| Crystal | Symmetry | Case | Method | Remark | Result |
|---|---|---|---|---|---|
| Ni4PdGa3 | P4/mmm | - | DFT (r2SCAN) | - | lattice parameter a 3.805 Å; c 6.693 Å; density ρ 9.430 g/cm^3; mean nearest-neighbour distance 2.499 Å; mean Ga–neighbor distance (12 nearest neighbors) 2.571 Å |
| Fe2CoNi2 | R-3m | (0001) surface, 10.1 Å film | DFT (r2SCAN) | - | calculated VBM–CBM gap 0.00 eV |
| MgZn2Te3 | I-4m2 | (100) surface, 6.5 Å film | hybrid DFT (HSE06) | - | ionization potential (IP) 5.84 eV |
| V2FeNiSn2 | I-42d | neutral nickel monovacancy, 24-site supercell, all Δμ = 0 relative to the elemental phases | PET-OMat-S (machine-learned potential) | - | ΔEf 1.77 eV |
| LaGa3Al4O12 | Cm | - | hybrid DFT (HSE06) | - | mean La–neighbor distance (7 nearest neighbors) 2.466 Å; mean Ga–neighbor distance (7 nearest neighbors) 2.285 Å |
| SrNiGa3 | I4mm | neutral boron in an interstitial position, 25-site supercell, all Δμ = 0 relative to the elemental phases | hybrid DFT (HSE06) | doubtful: it includes the strain energy of another functional's geometry | ΔEf 1.44 eV |
| CrNiGe | Cmcm | neutral nickel monovacancy, periodic cell with 24 atoms | DFT (PBEsol) | - | average DOS within approximately ±0.4 eV of the Fermi level 0.683 states/eV per atom; total spin moment ms of the cell 0.000 μB; maximum site-projected spin moment 2.358 μB |
| (11-20)-oriented KLuO2 surface | R-3m | 5.0-Å-thick slab | r2SCAN+D3(BJ)-ATM | - | ionization potential (IP) 3.50 eV |
| Ta4Mo3Ir | Pmmm | neutral Ta vacancy (next to 2 Ir and 6 Mo), 32-atom cell, from the pure elements | DFT (PBEsol) | - | ΔEf 4.47 eV |
| LaIrAl | Pnma | neutral Al vacancy, 24-atom cell | r2SCAN+SOC | - | average DOS within approximately ±0.4 eV of the Fermi level 0.588 states/eV per atom |
| MgAl2O4 spinel | Fd-3m | magnesium-site tellurium, 1 out of 8 | HSEsol | - | calculated largest spacing between adjacent energy levels near the Fermi level 3.292 eV; calculated gap between the highest occupied and lowest unoccupied levels 3.292 eV |
| (11-20)-oriented Sc2N surface | R-3m | 9.6-Å-thick slab | DFT (PBEsol) | - | specific surface energy 1.82 J/m² |